compound & space group & case & method & remark & result \\
\hline
vacuum-separated HfO2 (100) slab containing 6 cation planes and constructed from the cubic structure (space group Fm-3m) & - & pristine surface, fixed symmetry & HSE06 on r2SCAN+rVV10 geometries & not checked against measurements; keeps its phase only while its symmetry is held & surface energy per unit area (mean of both faces) 2.50 J/m²; excess energy over the monoclinic bulk crystal (space group P21/c) 898.8 meV per cation; vacuum-level difference ΔE_vac between the two sides (absolute value) 0.00 eV \\
pristine Ru(0001) against a methylated amorphous SiO2 model of SiOCH bearing 2.8 Si-CH3 and 1.4 OH groups per nm² & - & initial uptake of bis(ethylcyclopentadienyl)ruthenium after the inhibitor (dimethylamino)trimethylsilane (100 Pa; a layer with a one-molecule gap in each cell wherever it stays, which leaves SiOCH with none), precursor partial pressure 10 Pa & transition-state theory on rev-vdW-DF2//r2SCAN+rVV10 (no better than guessing on published processes) & this method missed its lab check on sticking probabilities; first steps on ideal surfaces, not a film's selectivity; one patch of a glass that a learned potential made; the slab may have a lower form; this approach missed its lab check on selectivity; uptake on Ru(0001) may be too high; uptake on SiOCH may be too high & log10 of the uptake rate ratio of Ru(0001) to SiOCH at 250 °C 17.8; log10 of the uptake rate ratio of Ru(0001) to SiOCH at 350 °C 15.0 \\
polar o-ZrO2 with 12.5% of the cations replaced by Sb and 3.12% of the O sites left vacant as compensation & - & fully relaxed, one Zr28Sb4O62 SQS, uniform switching through the tetragonal P4_2/nmc structure & HSE06 on r2SCAN+rVV10 geometries & not checked against measurements; probably an upper bound & transition-state energy for polarization switching, relative to the initial polar state 35.0 meV per formula unit \\
clean molybdenum (110) surface & - & MoCl5 adsorbed on a full inhibitor layer of phenol (bound by phenol → C6H5O* + ½ H2; 2.6 per nm²), less one molecule per cell,, 1.54 nm² supercell & r2SCAN+rVV10 & - & d_min(Mo_mol–Mo_surf) 2.63 Å; nearest-neighbor distance from the molecule's Cl to surface Mo 2.45 Å; height of the precursor Mo atom above the topmost heavy atom of the undisturbed layer 0.0 Å; net molecular charge in the adsorbed state (Bader partitioning) -1.72 e \\
gaseous NiO(OH)⁻ & - & triplet, anion of: hydroxooxonickel & B2GP-PLYP-D3(BJ)//ωB97X-D3(BJ) & the singlet is spin-contaminated, so the true gap is probably about twice this & ΔE_elec(singlet − triplet) 0.53 eV \\
amorphous indium gallium zinc oxide with an atomic ratio of In:Ga:Zn = 1:1:4 & - & Zn atom (bonded to 4 O at 1.90 to 2.04 Å) (the lower in coupling of 2 such), pristine, quenched model 1 & r2SCAN meta-GGA & such values missed their lab check; a learned potential made the glass & ⁶⁷Zn quadrupole coupling constant (C_Q) -18.2 MHz; asymmetry η_Q of the quadrupole coupling tensor 0.87 \\
surface-fluorinated α-Al2O3(0001), 10.2 F nm⁻² & - & reaction Al* + F* + Ga(NMe2)3(g) → Al(NMe2)* + GaF(NMe2)2(g) at a top Al atom (originally bonded to 3 F and 3 O), rebuilt surface, 1.37 nm² simulation cell & HSE06-D3(BJ)//r2SCAN+rVV10 & not checked against measurements; the starting site has a lower form; the surface has many rebuilt forms, and lower ones may exist & reaction energy for uptake of the ligand -0.76 eV \\
hydroxylated monoclinic ZrO2(-111), with 4.5 bridging OH per nm² & - & reaction O-H* + Ru(tmm)(CO)3 → O-Ru(CO)3(tmm·H)* (Ru(tmm)(CO)3 = tricarbonyl(trimethylenemethane)ruthenium) at a full inhibitor layer of 3-hexyne (bound by hexyne + H* → C6H11*; 3.0 per nm²), less one molecule per cell,, 1.33 nm² cell, gas at 10 Pa & transition-state theory on rev-vdW-DF2//r2SCAN+rVV10 & not checked against measurements; the product can fall back, so it assumes a further step that takes 1 s; the reference layer relaxed to a lower form; with estimated vibrations & base-10 logarithm of the per-site net rate in s⁻¹ at 150 °C, assuming no competing reactions -13.7; base-10 logarithm of the per-site net rate in s⁻¹ at 250 °C, assuming no competing reactions -13.5; base-10 logarithm of the per-site net rate in s⁻¹ at 350 °C, assuming no competing reactions -13.5 \\
bare Si0.5Ge0.5(100), with buckled dimers (p(2×2)) & - & removal of one surface atom as Si(g), 1.23 nm² surface cell & RPBE//r2SCAN+rVV10 & not checked against measurements; an upper bound; one random arrangement of the alloy & ΔE_removal at the most favorable site found, with any ligands drawn from the surface 4.77 eV \\
tetragonal BaTiO3 & - & point defect Cr_Ba, each chemical potential set to the energy per atom of the pure element & HSE06 hybrid DFT & the perfect host is probably unstable at 0 K; a hybrid suits this metal reservoir poorly; not checked against measurements & formation energy with the Fermi level at midgap 2.88 eV; stable charge state q at midgap E_F 1 e; energy of formation for net charge +4 with the electron chemical potential at the VBM -1.49 eV; energy of formation for net charge +3 with the electron chemical potential at the VBM -1.45 eV; energy of formation for net charge +1 with the electron chemical potential at the VBM 1.19 eV; energy of formation for net charge 0 with the electron chemical potential at the VBM 3.42 eV \\
Y2Ni3Si5 & Ibam & r2SCAN structure, axes c < a < b & r2SCAN meta-GGA & - & ballistic conductance per unit area across the (001) plane 0.354 ×10¹⁵ S/m²; ballistic conductance per unit area across the (100) plane 0.244 ×10¹⁵ S/m²; ballistic conductance per unit area across the (010) plane 0.319 ×10¹⁵ S/m²; ballistic conductance per unit area across the (110) plane 0.281 ×10¹⁵ S/m²; ballistic conductance per unit area across the (101) plane 0.327 ×10¹⁵ S/m²; ballistic conductance per unit area across the (011) plane 0.354 ×10¹⁵ S/m² \\
the gas-phase dissociative ionization e⁻ + ScCl → Sc⁺ + Cl + 2 e⁻ & - & - & B2GP-PLYP-D3(BJ)//ωB97X-D3(BJ) & not checked against measurements; a ground state's spin is unsure & thermochemical threshold at 0 K 10.95 eV \\
gas-phase bond cleavage in WFCl4⁻ yielding WFCl3 + Cl⁻ & - & - & ωB97M-V//ωB97X-D3(BJ) & not checked against measurements & dissociation energy D_0 2.75 eV \\
cubic SrTiO3 & Pm-3m & point defect Cl_i & r2SCAN with HSE06 band edges & a lower state may be missing; the guest may have taken a host atom's site; the host's gap is unsure; the carriers probably lie mostly on the host's atoms & (+1/-1) transition level above the valence band 1.92 eV; (+1/-1) transition level below the conduction band 1.41 eV \\
gaseous Co(CO)(NO)(SMe2) & - & name: carbonyl(dimethyl sulfide)(nitrosyl)cobalt & PBE0-D3(BJ)//ωB97X-D3(BJ) & not checked against measurements; not a one-electron transition, so may not be a spectrum's first strong band & vertical detachment energy of the anion 0.89 eV \\
Nb & Im-3m & solute Ru atoms & optB86b-vdW on r2SCAN geometries & the same calculation in r2SCAN missed its lab check on differences between solutes & activation energy for vacancy-mediated diffusion at equilibrium, referenced to the most stable site 4.27 eV \\